Calculated properties

Within Meep, on r2SCAN with the gap of HSE06, CuMgO2 (space group Cmme) is found to have a wire-grid extinction ratio (ER) at λ = 248 nm of 7.2 dB and a wire-grid polarizer transmittance at 248 nm of 30 %.

Pt5Cu2Ge (space group Cmmm) was studied in Meep, on r2SCAN, where its wire-grid extinction ratio (ER) at λ = 248 nm equals 24.5 dB and its wire-grid polarizer transmittance at 248 nm equals 44 %.

Within Meep, on r2SCAN, V6AlGe (space group P4/mmm) is found to have a wire-grid extinction ratio (ER) at λ = 248 nm of 26.9 dB and a wire-grid polarizer transmittance at 248 nm of 49 %.

Within Meep, on r2SCAN, Sr4Pd5Zn3 (space group Pm) is found to have a wire-grid extinction ratio (ER) at λ = 248 nm of 11.5 dB and a wire-grid polarizer transmittance at 248 nm of 36 %.

Y2V3O9 (space group P2_1) was studied in Meep, on r2SCAN+U with the gap of HSE06, where its wire-grid extinction ratio (ER) at λ = 248 nm equals 22.9 dB and its wire-grid polarizer transmittance at 248 nm equals 49 %.

Ca2V3O8 (space group C2/m) was studied in Meep, on r2SCAN+U+rVV10 with the gap of HSE06, where its wire-grid extinction ratio (ER) at λ = 248 nm equals 12.0 dB and its wire-grid polarizer transmittance at 248 nm equals 66 %.

Zr3Ni4As4 (space group Immm) was studied in Meep, on r2SCAN, where its wire-grid extinction ratio (ER) at λ = 248 nm equals 36.8 dB and its wire-grid polarizer transmittance at 248 nm equals 43 %.

Within Meep, on r2SCAN, La3Pd4Ge4 (space group Immm) is found to have a wire-grid extinction ratio (ER) at λ = 248 nm of 28.3 dB and a wire-grid polarizer transmittance at 248 nm of 45 %.